MgLa4Si3O13 (P63, No. 173), at 300 K by r²SCAN => lattice thermal conductivity within one 100 nm grain (a) 1.4 W/(m K), lattice thermal conductivity within one 100 nm grain (b) 1.4 W/(m K), lattice thermal conductivity within one 100 nm grain (c) 1.5 W/(m K)